DFT results

compound & system & method & remark & result \\
\hline
HfO$_2$ in the tetragonal P42/nmc phase with 3.12% anion-site N substitution and compensating vacancies on 1.56% of the O sites & lattice-matched to the (111) plane of the polar phase at 0% biaxial strain, in its own lowest-energy orientation, Hf$_{32}$O$_{61}$N$_2$ supercell & LDA & the same calculation in r2SCAN+rVV10 missed its lab check; the tetragonal cell is distorted, and is tetragonal only on average & mean static permittivity (at fixed strain) 37.1; static permittivity normal to the film (at fixed strain, with its fourfold axis at about 55° to the film's normal) 32.4; lowest principal static permittivity (at fixed strain) 20.4; middle principal static permittivity (at fixed strain) 38.1; highest principal static permittivity (at fixed strain) 52.8 \\
zinc-blende boron monoarsenide & As$_{\mathrm{B}}$, lowest formation energy configuration for each q & r²SCAN & not checked against measurements & relaxation volume (charge +1, Fermi level at the valence band top) 18.1 Å³; relaxation volume (charge +1, Fermi level at the conduction band bottom) 17.0 Å³; slope of the formation energy with tensile biaxial strain in the (001) plane (charge +1, Fermi level at the valence band top) -245 meV/%; slope of the formation energy with tensile strain under uniaxial stress along [110] (charge +1, Fermi level at the valence band top) -120 meV/% \\
dissociation of an isolated RhI(CO)$_2$ molecule into Rh(CO)$_2$ and I⁻ upon capture of a free electron & - & CCSD(T)//ωB97X-D3(BJ) & not checked against measurements & thermochemical threshold energy at 0 K -0.25 eV \\
Sc-doped anatase TiO$_2$ with 1 Sc on the Ti sublattice and 1 H at interstitial sites per 16 f.u. & most favorable arrangement found, cell and ions relaxed, space group Pm, axes referred to ideal anatase, a ≤ b & LDA & the same calculation in r2SCAN+rVV10 missed its lab check & soft-mode frequency along a 171 cm-1; soft-mode frequency along b 250 cm-1; soft-mode frequency along c 331 cm-1; soft-mode share of the ionic permittivity along a 0.11; soft-mode share of the ionic permittivity along b 0.53; soft-mode share of the ionic permittivity along c 0.26 \\
zinc-blende gallium monoarsenide & Ge$_{\mathrm{Ga}}$, defects of charge +1 at 1 × 10²⁰ cm⁻³, no scattering by free electrons or holes & HSE06 (partly with r²SCAN force constants) + T-matrix and Boltzmann transport & the same calculation in r2SCAN missed its lab check on dopants that give free carriers & lattice thermal conductivity at 300 K (with only the defect's mass change) 46.1 W/(m K) \\
*CH$_4$ → *CH$_3$ + *H on the Co/Si-terminated CoSi$_2$(110) facet & - & rev-vdW-DF2 & this method missed its lab check & activation barrier from the adsorbed reactant 0.96 eV; energy of the transition state relative to the gas-phase reactant 0.82 eV \\
polar orthorhombic (Pca21) HfO2 with Sn on 3.12% of the cation sites and uncompensated vacancies on 1.56% of the O sites & stress-free, one quasi-random Hf31SnO63 cell & HSE & not checked against measurements & Hill bulk modulus 205 GPa; Hill shear modulus 111 GPa \\
3-layer stack of MoSi2N4 in AbBcBbA BcCaCcB CaAbAaC stacking & stacking sequence read from the bottom up, capital letters denote anions & HSE06 on r²SCAN+rVV10 geometries & not checked against measurements & calculated band gap 2.12 eV \\